Simulation summary

* AgCd2AlSe4 (I-42m): DFT-PBEsol elastic Debye temperature 200.0 K
* RuMo<sub>4</sub>Nb<sub>5</sub> (#123), (110) slab, 4.5 Å film: DFT-PBEsol computed band gap 0.00 eV
* BiScBa<sub>2</sub>O<sub>6</sub> (#148), neutral V<sub>Ba</sub>, 30-atom cell: DFT (LDA) (remark: doubtful: the moment doesn't fit the electron count, so bands are partly filled on this k-mesh) net spin moment of the cell 1.337 μB, largest spin moment on one atom 0.241 μB
* TlScCs<sub>2</sub>I<sub>6</sub> (#148), Se<sub>I</sub>, 1 in 18: TPSS (remark: doubtful: it includes the strain energy of another functional's geometry) substitution energy 1.47 eV